PBE predicts that Nb₂VRh₉ (P6₃/mmc) has a maximum local spin moment of 0.000 μB.